DFT results

Task: estimate the PBEsol result for NiPZn [No. 216].
Answer: B_0 139 GPa

Q: What does r2SCAN give for TiMo3Si2C6 [P3m1] (+1.5% uniaxial strain along [0001])?
A: The average volume per atom is 12 Å³/atom.

Q: What does r2SCAN give for As2PSc6Se3 [No. 12]?
A: The smallest first-neighbour distance of phosphorus is 2.647 Å and the longest P bond length in the first coordination shell is 2.715 Å.

Task: estimate the LDA result for Zr3W [Pm-3n].
Answer: average volume per atom 19 Å³/atom

Task: estimate the r2SCAN result for TaGa [Cmcm].
Answer: density of states within about 0.2 eV of the Fermi energy 0.214 states/eV per atom, mean Fermi velocity ⟨v_F⟩ 5.086 10⁵ m/s, direction-averaged ω_p 3.400 eV and direction-averaged resistivity scaling figure of merit (ρ_0λ) 26.95 10⁻¹⁶ Ω m²

Q: What does PBEsol give for Hg2Mg3Te5 [No. 160]?
A: The lowest zone-centre optic mode frequency (negative when imaginary) is 15.87 cm-1.

Q: What does WC give for K3S2SbSe2 [No. 42]?
A: The orientationally averaged effective hole mass (harmonic average) is 1.272 m_0.

Q: What does PBEsol give for Sc2MgSi2 [P4/mbm] (on the lattice of Sc2AlSi2)?
A: The electrical resistivity at 300 K is 27 uOhm cm.